KAgCo2Cl6 in C2/c by r2SCAN+U+rVV10 → mean spins with what they induce (Co) 3 μB
RbKFe₂Br₈ in P1̄, triclinic by r2SCAN+U+rVV10 → mean spins with what they induce (Fe) 5 μB
Ba₂La₂MnW₂O₁₂ in R3̄m, rhombohedral by r2SCAN+U → mean spins with what they induce (Mn) 5 μB
La₂NiScO₆ in P2₁/c, monoclinic by r2SCAN+U → mean spins with what they induce (Ni) 1 μB
SrCuW2O8 in P-1 by r2SCAN+U → mean spins with what they induce (Cu) 1 μB
NaCrVSe₄ in Pm, monoclinic by r2SCAN → mean spins with what they induce (Cr) 2.6 μB, mean spins with what they induce (V) 1.4 μB
CuFeTeO₆ in P4₂nm, tetragonal by r2SCAN → mean spins with what they induce (Cu) 1.6 μB, mean spins with what they induce (Fe) 4.6 μB
Ga₂AlCrO₆ in R3, rhombohedral by r2SCAN+U → mean spins with what they induce (Cr) 3 μB
InHfIrO₆ in P4₂nm, tetragonal by r2SCAN → mean spins with what they induce (Ir) 2 μB
K3HgMn2Cl9 in P-3m1 by r2SCAN+U+rVV10 → mean spins with what they induce (Mn) 5 μB
Sc3Al in Pm-3m by r2SCAN → mean spins with what they induce (Sc) 0.59 μB
Ca₂MnPtO₆ in C2/m, monoclinic by r2SCAN+U → mean spins with what they induce (Mn) 3 μB